- Sr2Pt3ZnAs4 (space group P-4m2): r2SCAN meta-GGA total DOS at the Fermi energy calculated with SOC 0.26 per eV per atom
- La5Te6 (space group C2/m): r²SCAN+rVV10 total DOS at the Fermi energy calculated with SOC 0.53 per eV per atom
- In2IrSc8 (space group Immm): r2SCAN meta-GGA total DOS at the Fermi energy calculated with SOC 0.67 per eV per atom
- In4CdSb4Se (space group R3m): r²SCAN+rVV10 total DOS at the Fermi energy calculated with SOC 0.002 per eV per atom
- ZnPu2Si3 (space group Fmmm): r2SCAN meta-GGA total DOS at the Fermi energy calculated with SOC 0.69 per eV per atom
- Ta5Si3B (space group P63/mcm): r2SCAN meta-GGA total DOS at the Fermi energy calculated with SOC 0.40 per eV per atom, cohesive energy E_c including the spin-orbit interaction 7.09 eV atom⁻¹
- Pd3Pt (space group I4/mmm): r2SCAN meta-GGA total DOS at the Fermi energy calculated with SOC 1.39 per eV per atom
- Pb3Sr (space group Pm-3m): r2SCAN meta-GGA total DOS at the Fermi energy calculated with SOC 0.42 per eV per atom
- Heusler SnHfCo2: r2SCAN meta-GGA total DOS at the Fermi energy calculated with SOC 0.18 per eV per atom
- TaHf3C4 (space group Cmmm): r2SCAN meta-GGA total DOS at the Fermi energy calculated with SOC 0.18 per eV per atom, cohesive energy E_c including the spin-orbit interaction 8.02 eV atom⁻¹
- TiSb2 (space group I4/mcm): r2SCAN meta-GGA total DOS at the Fermi energy calculated with SOC 0.19 per eV per atom
- Lu7Te (space group Cmcm): r2SCAN meta-GGA total DOS at the Fermi energy calculated with SOC 1.02 per eV per atom